r2SCAN+U predicts that Ba7Ru8O32 (P1, #1) has a density of 4.59 g/cm³, an energy above competing phases of 69 meV/atom and a states at Fermi level of 0.20 per eV per atom.

optB88-vdW gives BiNb2S4 (R-3m, #166) a density of 5.93 g/cm³, an energy above competing phases of 16 meV/atom and a states at Fermi level of 0.56 per eV per atom.

r2SCAN+U gives Cu3VO4 (I-42m, #121) a density of 5.40 g/cm³ and an energy above competing phases of 7 meV/atom.

DFT (r2SCAN) gives CdZrO3 (Pnma, #62) a density of 6.61 g/cm³, an energy above competing phases of 39 meV/atom and a cohesive energy of 5.77 eV/atom.

DFT (r2SCAN) predicts that MgCdBe2Te4 (Pc) has a density of 4.93 g/cm³, an energy above competing phases of 30 meV/atom and a cohesive energy of 3.04 eV/atom.

DFT (r2SCAN) predicts that CoTi3TaO10 (C2/m, #12) has a density of 5.31 g/cm³, an energy above competing phases of 44 meV/atom and a cohesive energy of 6.57 eV/atom.

r2SCAN+rVV10 gives KNi3In4 (R-3m, #166) a density of 6.62 g/cm³, an energy above competing phases of 10 meV/atom, a cohesive energy of 3.49 eV/atom and a states at Fermi level of 0.62 per eV per atom.

r2SCAN+rVV10 gives ReN2H (R3m, #160) a density of 10.20 g/cm³, an energy above competing phases of -70 meV/atom and a cohesive energy of 5.24 eV/atom.

r2SCAN+rVV10 predicts that GeTa2O6 (C2/c, #15) has a density of 7.74 g/cm³, an energy above competing phases of 39 meV/atom and a cohesive energy of 6.92 eV/atom.

r2SCAN+rVV10 gives CaIr2B2 (Fddd, #70) a density of 10.19 g/cm³, an energy above competing phases of -90 meV/atom, a cohesive energy of 6.75 eV/atom and a states at Fermi level of 0.14 per eV per atom.

DFT (PBEsol) gives Mo41C38 (Imm2, #44) a density of 8.90 g/cm³, an energy above competing phases of 40 meV/atom and a states at Fermi level of 0.24 per eV per atom.

rev-vdW-DF2 gives MgCo2Ga4Ge (P2, #3) a density of 6.48 g/cm³, an energy above competing phases of 34 meV/atom and a states at Fermi level of 0.21 per eV per atom.

r2SCAN+rVV10 predicts that PbHg6Al8Te20 (P1, #1) has a density of 6.06 g/cm³, an energy above competing phases of 31 meV/atom and a cohesive energy of 2.88 eV/atom.

DFT (PBEsol) predicts that Y7Zr8N16 (R-3m) has a density of 6.55 g/cm³, an energy above competing phases of 46 meV/atom and a states at Fermi level of 0.19 per eV per atom.

DFT (r2SCAN) gives Mg22SnTe24 (Pmm2, #25) a density of 3.84 g/cm³, an energy above competing phases of 20 meV/atom and a cohesive energy of 3.01 eV/atom.

DFT (r2SCAN) gives La3YSe6 (R-3) a density of 4.96 g/cm³, an energy above competing phases of 46 meV/atom and a cohesive energy of 5.38 eV/atom.

r2SCAN+rVV10 gives Ba5W4O15 (R-3m, #166) a density of 8.06 g/cm³, an energy above competing phases of 91 meV/atom, a cohesive energy of 6.45 eV/atom and a states at Fermi level of 0.17 per eV per atom.

DFT (r2SCAN) predicts that Ta3Ni4Si4 (Immm, #71) has a density of 10.34 g/cm³, an energy above competing phases of 73 meV/atom, a cohesive energy of 6.16 eV/atom and a states at Fermi level of 0.73 per eV per atom.

r2SCAN+rVV10 gives stannite Cu2MgSnS4 a density of 4.07 g/cm³, an energy above competing phases of 29 meV/atom and a cohesive energy of 3.95 eV/atom.

DFT (r2SCAN) gives Cu2ReCl6 (C2/c) a density of 4.36 g/cm³, an energy above competing phases of 34 meV/atom and a cohesive energy of 3.32 eV/atom.

DFT (r2SCAN) predicts that CaY2Cu2 (P4/mbm, #127) has a density of 4.72 g/cm³, an energy above competing phases of 102 meV/atom, a cohesive energy of 3.71 eV/atom and a states at Fermi level of 1.11 per eV per atom.

r2SCAN+D4 gives K2HgO2 (I4/mmm, #139) a density of 4.92 g/cm³ and an energy above competing phases of -225 meV/atom.

DFT (r2SCAN) predicts that Ho4PtAl (F-43m, #216) has a density of 9.63 g/cm³, an energy above competing phases of -12 meV/atom and a states at Fermi level of 0.84 per eV per atom.

DFT (PBEsol) gives LaSi (Cmcm, #63) a density of 5.61 g/cm³ and a states at Fermi level of 0.80 per eV per atom. Experiment gives LaSi (orthorhombic, Pnma) a density of 5.386 g/cm³ (X-ray density).